Computed values

(021) HfTiN surface (Cmmm) by r2SCAN → WF 4.08 eV
(210) TiRhAs surface (Pnma) by r2SCAN → WF 4.37 eV
(11-22) BaZnGa surface (P-6m2) by r2SCAN → WF 2.84 eV
(10-12) Sc3Ru2Au surface (P-3m1) by r2SCAN → WF 4.09 eV
(110) SrCaTiNbO6 surface (F-43m) by r2SCAN → WF 2.81 eV
(211) NiGa5 surface (I4/mcm), no spin by PBEsol → WF 4.32 eV
(112) Ti3VMo surface (P2_1/m) by r2SCAN → WF 4.28 eV
(101) LiLu4Ge4 surface (Pnma) by r2SCAN → WF 3.67 eV
(101) Nb8Fe surface (Fmmm) by r²SCAN+rVV10 → WF 4.00 eV
(001) Mg2RuSi2 surface (C2/m) by r2SCAN → WF 4.35 eV
(101) ErWC2 surface (Pnma) by r2SCAN → WF 2.76 eV
(100) MnAu8 surface (I4/mmm) by r²SCAN+rVV10 → WF 4.98 eV
(100) LiY6Ni2 surface (Immm), no spin by PBEsol → WF 2.95 eV
CeCr2Si2C (P4/mmm), (101) surface by r2SCAN → WF 4.32 eV
(211) Au2HfIn surface (Fm-3m) by PBEsol → WF 4.29 eV
(10-14) Li3Sn4Se8 surface (R-3m) by r²SCAN+rVV10 → WF 4.33 eV
(112) CaCu6Ge2 surface (P4/mmm) by r2SCAN → WF 4.41 eV
(130) TaMo4 surface (I4/m) by r2SCAN → WF 4.55 eV
(111) CrB-type scandium monosilicide surface by r2SCAN → WF 4.10 eV
(10-13) Sc2Pd3Ga surface (P-3m1) by r2SCAN → WF 4.03 eV
(111) CrB-type ZrAl surface by r²SCAN+rVV10 → WF 4.21 eV
(131) Sc6AsSe5 surface (C2/m) by r2SCAN → WF 3.07 eV
AgGe2Te3 (Immm), (101) surface by r²SCAN+rVV10 → WF 4.85 eV
(010) Hf3GaC surface (Cmcm) by r2SCAN → WF 4.88 eV